compound & space group & method & remark & electron band mass [m0] \\
\hline
tetragonal PbTiO3 & P4mm & r²SCAN & doubtful & 1.02 \\